DFT results

compound, symmetry, functional, result
Li3PSeS3, Cm, PBE, lattice parameter a 8.029 Å; lattice parameter b 8.029 Å; unit-cell parameter c 6.466 Å; ρ 2.278 g/cc; mean nearest-neighbour distance 2.227 Å
trigonal Al6As5P, P3m1, HSE06@PBE, calculated energy band gap 2.02 eV
tetragonal LaCuOS (lanthanum copper oxysulfide), P4/nmm, PBEsol, "softest optical mode frequency at q = 0 (negative if unstable) 69.64 1/cm; mean electronic dielectric constant ε∞ 7.700; n_avg (long-wavelength limit, mean over directions) 2.775"
hexagonal H3LaO3, -, HSEsol, calculated energy band gap 5.20 eV